Calculated properties

C₇H₁₄INaO₆ (C222₁, No. 20); r2SCAN+rVV10; mean Bader basin volume (Na): 8.2 Å³; mean Bader basin volume (H): 5.6 Å³; mean Bader basin volume (C): 6.6 Å³; mean Bader basin volume (O): 15.5 Å³; mean Bader basin volume (I): 53.7 Å³
Ba₃In₂O₆ (I4/mmm, No. 139); r2SCAN; mean Bader basin volume (Ba): 24.0 Å³; mean Bader basin volume (In): 13.4 Å³; mean Bader basin volume (O): 15.4 Å³
WMoSe₂S₂ (P3̄m1, No. 164); r2SCAN+rVV10; mean Bader basin volume (W): 13.0 Å³; mean Bader basin volume (Mo): 13.4 Å³; mean Bader basin volume (Se): 23.2 Å³; mean Bader basin volume (S): 21.5 Å³
CaY (P3̄m1, No. 164); r2SCAN; mean Bader basin volume (Ca): 28.1 Å³; mean Bader basin volume (Y): 46.5 Å³
RhAl₅ (Pmma, No. 51); r2SCAN; mean Bader basin volume (Rh): 35.0 Å³; mean Bader basin volume (Al): 12.7 Å³
MgGaSn (P1̄, No. 2); r2SCAN; mean Bader basin volume (Mg): 7.5 Å³; mean Bader basin volume (Ga): 27.2 Å³; mean Bader basin volume (Sn): 33.3 Å³
SrVF₄ (C2/c, No. 15); r2SCAN+U; mean Bader basin volume (Sr): 16.4 Å³; mean Bader basin volume (V): 11.0 Å³; mean Bader basin volume (F): 14.9 Å³
YCu₂Sn₂ (P4/nmm, No. 129); r2SCAN; mean Bader basin volume (Y): 17.6 Å³; mean Bader basin volume (Cu): 16.9 Å³; mean Bader basin volume (Sn): 24.9 Å³
TlGeCl₂F (P2₁/m, No. 11); r2SCAN+rVV10; mean Bader basin volume (Tl): 31.5 Å³; mean Bader basin volume (Ge): 20.3 Å³; mean Bader basin volume (Cl): 30.9 Å³; mean Bader basin volume (F): 18.0 Å³
Cu₃Ag (P4/nmm, No. 129); r2SCAN; mean Bader basin volume (Cu): 11.8 Å³; mean Bader basin volume (Ag): 16.4 Å³
CsNa₂MoF₆ (P2₁/c, No. 14); r2SCAN+U; mean Bader basin volume (Cs): 35.7 Å³; mean Bader basin volume (Na): 9.0 Å³; mean Bader basin volume (Mo): 13.2 Å³; mean Bader basin volume (F): 16.7 Å³
Sr₂MnTeO₆ (P2₁/c, No. 14); r2SCAN+U; mean Bader basin volume (Sr): 16.1 Å³; mean Bader basin volume (Mn): 9.3 Å³; mean Bader basin volume (Te): 8.4 Å³; mean Bader basin volume (O): 13.4 Å³
NiUSe₃ (Pnma, No. 62); r2SCAN; mean Bader basin volume (Ni): 12.1 Å³; mean Bader basin volume (U): 19.8 Å³; mean Bader basin volume (Se): 25.0 Å³
YMgIn (P6₃/mmc, No. 194); r2SCAN; mean Bader basin volume (Y): 19.3 Å³; mean Bader basin volume (Mg): 8.8 Å³; mean Bader basin volume (In): 47.3 Å³
Ti₃Ni₃Rh (P6₃/m, No. 176); r2SCAN; mean Bader basin volume (Ti): 10.0 Å³; mean Bader basin volume (Ni): 13.5 Å³; mean Bader basin volume (Rh): 22.3 Å³
C14H16Cu2I2N2S (P-1); r2SCAN+rVV10; mean Bader basin volume (N): 13.2 Å³; mean Bader basin volume (H): 6.8 Å³; mean Bader basin volume (Cu): 14.5 Å³; mean Bader basin volume (C): 10.1 Å³; mean Bader basin volume (S): 19.4 Å³; mean Bader basin volume (I): 49.9 Å³
SrMnGa2Ge (P4/mmm); r2SCAN; mean Bader basin volume (Sr): 19.6 Å³; mean Bader basin volume (Mn): 13.3 Å³; mean Bader basin volume (Ga): 22.9 Å³; mean Bader basin volume (Ge): 26.5 Å³
Na₂Mg(H₂P₂O₇)₂·4H₂O (P2₁/m, No. 11); r2SCAN+rVV10; mean Bader basin volume (Na): 8.7 Å³; mean Bader basin volume (Mg): 4.6 Å³; mean Bader basin volume (H): 1.7 Å³; mean Bader basin volume (P): 2.9 Å³; mean Bader basin volume (O): 17.2 Å³
C₉H₇Mo₂N₇O₆ (P1̄, No. 2); r2SCAN+rVV10; mean Bader basin volume (Mo): 9.5 Å³; mean Bader basin volume (C): 9.9 Å³; mean Bader basin volume (O): 15.8 Å³; mean Bader basin volume (N): 12.9 Å³; mean Bader basin volume (H): 5.6 Å³
V₇Sb₃O₂₄ (P1, No. 1); r2SCAN+U; mean Bader basin volume (V): 7.6 Å³; mean Bader basin volume (Sb): 8.7 Å³; mean Bader basin volume (O): 17.0 Å³
Ca₂Fe₂Si₂C (C2/m, No. 12); r2SCAN; mean Bader basin volume (Ca): 12.9 Å³; mean Bader basin volume (Fe): 14.3 Å³; mean Bader basin volume (Si): 21.6 Å³; mean Bader basin volume (C): 14.5 Å³
YZn₄Ga₂ (Cmmm, No. 65); r2SCAN; mean Bader basin volume (Y): 16.6 Å³; mean Bader basin volume (Zn): 15.5 Å³; mean Bader basin volume (Ga): 19.8 Å³
MnIn2SbSe6 (C2/c); r2SCAN+rVV10; mean Bader basin volume (Mn): 11.7 Å³; mean Bader basin volume (In): 21.2 Å³; mean Bader basin volume (Sb): 22.1 Å³; mean Bader basin volume (Se): 31.7 Å³
Mg₂InTaN₄ (I4̄2m, No. 121); r2SCAN; mean Bader basin volume (Mg): 5.3 Å³; mean Bader basin volume (In): 15.6 Å³; mean Bader basin volume (Ta): 12.0 Å³; mean Bader basin volume (N): 17.9 Å³
YCu₂Zn₁₀ (Fmmm, No. 69); r2SCAN; mean Bader basin volume (Y): 15.7 Å³; mean Bader basin volume (Cu): 13.4 Å³; mean Bader basin volume (Zn): 14.8 Å³
Sr₂LaCu₃O₇ (Pmmm, No. 47); r2SCAN; mean Bader basin volume (Sr): 16.6 Å³; mean Bader basin volume (La): 16.9 Å³; mean Bader basin volume (Cu): 10.4 Å³; mean Bader basin volume (O): 12.5 Å³
Hg₂Zn₂O₂(SO₄)₂·H₂O (Pbcm, No. 57); r2SCAN; mean Bader basin volume (Hg): 21.1 Å³; mean Bader basin volume (Zn): 8.8 Å³; mean Bader basin volume (H): 1.5 Å³; mean Bader basin volume (S): 3.5 Å³; mean Bader basin volume (O): 14.0 Å³
LiMnCl₄ (P1̄, No. 2); r2SCAN+U+rVV10; mean Bader basin volume (Li): 3.5 Å³; mean Bader basin volume (Mn): 9.7 Å³; mean Bader basin volume (Cl): 28.6 Å³
CsCaCuF₆ (Imma, No. 74); r2SCAN; mean Bader basin volume (Cs): 36.8 Å³; mean Bader basin volume (Ca): 12.0 Å³; mean Bader basin volume (Cu): 6.9 Å³; mean Bader basin volume (F): 15.4 Å³
Ta3Nb7 (C2/m); r2SCAN; mean Bader basin volume (Ta): 19.1 Å³; mean Bader basin volume (Nb): 17.6 Å³
NbNiRhCu (I-4m2); r2SCAN; mean Bader basin volume (Nb): 12.6 Å³; mean Bader basin volume (Ni): 12.3 Å³; mean Bader basin volume (Rh): 16.5 Å³; mean Bader basin volume (Cu): 11.8 Å³
C₃H₆N₆O₅ (P2₁/c, No. 14); r2SCAN+rVV10; mean Bader basin volume (C): 5.9 Å³; mean Bader basin volume (H): 2.6 Å³; mean Bader basin volume (O): 15.0 Å³; mean Bader basin volume (N): 12.2 Å³